{"compound": "3C-SiC", "space_group": "F-43m", "system": "Ta on C's site, charge +3, Ta relaxed off the site, like an interstitial beside a vacancy, no free-carrier scattering", "method": "HSE06 (partly with r2SCAN force constants) + T-matrix and Boltzmann transport", "remark": "the same calculation in r2SCAN missed its lab check on dopants that give free carriers; the defect's scattering is probably a little low; may not be converged in the phonon mesh", "defect density required to reduce the lattice thermal conductivity by 10% at room temperature [per cm³]": 8.1e+17, "defect density required to reduce the lattice thermal conductivity by 50% at room temperature [per cm³]": 1.5e+19}